Calculated properties

Compound, Space group, Case, Theory, Remark, Result
ZnGeN2, P-6m2, -, LAK, -, average Fermi velocity 3.481 10⁵ m/s
tetragonal TiNiCuAl, "P4mm, No. 99", (001) in-plane biaxial strain of -1.2%, PBE, -, average Fermi velocity 3.733 10⁵ m/s; spin polarization ratio near the Fermi energy 11.31 %; average in-plane stress (tensile positive) -1.427 GPa
Pt2Mo-type VNi2, -, (100) in-plane biaxial strain of -1%, PBEsol, -, average Fermi velocity 3.408 10⁵ m/s; ΔE vs. the undeformed cell 3.060 meV/atom; average in-plane stress (tensile positive) -4.176 GPa
orthorhombic MoAg, "Cmmm, No. 65", -, PBE, doubtful, average Fermi velocity 5.034 10⁵ m/s